Calculated properties

| Crystal | Symmetry | System | Functional | Result |
|---|---|---|---|---|
| Sr3Ga3N5 | P-1 | - | DFT (r2SCAN) | volume 15.3 Å³ per atom |
| SrGaGe | P63/mmc | - | phonons alone in PBEsol, at 300 K | mean free path of electrons at 300 K 2.8 nm |
| orthorhombic Ga4LaCa2 | Immm, #71 | - | DFT (r2SCAN) | shear modulus 37 GPa; Young's modulus 89 GPa |
| K2AgP | Cmcm | (100) surface | DFT (r2SCAN) | ionization energy 1.90 eV |
| Mg2CdTe3 | Cc | - | r2SCAN+rVV10 | lattice thermal conductivity along a at 300 K by the Boltzmann equation in r2SCAN 4.65 W/(m K); lattice thermal conductivity along b at 300 K by the Boltzmann equation in r2SCAN 4.32 W/(m K); lattice thermal conductivity along c at 300 K by the Boltzmann equation in r2SCAN 4.68 W/(m K); free path beyond which half of the heat is carried at 300 K by the Boltzmann equation in r2SCAN 156.3 nm; mean lattice thermal conductivity with one isotope of each element at 300 K by the Boltzmann equation in r2SCAN 4.58 W/(m K); share of the heat-carrying phonons' scattering that is by four-phonon collisions at 300 K by the Boltzmann equation in r2SCAN 18.0 % |
| tetragonal Ga4Co2Mn | P4/mmm, #123 | - | DFT (r2SCAN) | chroma C* 5; lightness L* 78.8; redness a* -3; yellowness b* 4; least plasma energy over polarisations 1.53 eV; ratio of the second-greatest to the greatest of the three principal plasma energies 0.71 |
| tetragonal Sr2OTe | P4/nmm, #129 | - | DFT (r2SCAN) | shear modulus 19 GPa; Young's modulus 51 GPa |
| tetragonal Ru2Ta | I4/mmm, #139 | - | r2SCAN+rVV10 | formation energy -0.08 eV per atom |
| ScCrO4 | Cmm2 | - | Boltzmann equation in r2SCAN+U | share of the lattice thermal conductivity that is tunnelling between modes at 300 K by the Boltzmann equation in r2SCAN+U 8.62 %; mean width of the phonons, as a share of their frequency, at 300 K by the Boltzmann equation in r2SCAN+U 4.55 % |
| YAu6Si2 | P4/mmm | - | isotropic Eliashberg theory in r2SCAN | superconducting temperature by isotropic Eliashberg theory 0.8 K |
| orthorhombic OsZrSi(001) slab | Pnma, #62 | - | DFT (r2SCAN) | surface energy 2.65 J/m² |
| orthorhombic Al4PbBaO8 | Imm2, #44 | - | HSE06, of the electrons alone, at long wavelengths | birefringence 0.017; refractive index 1.783 |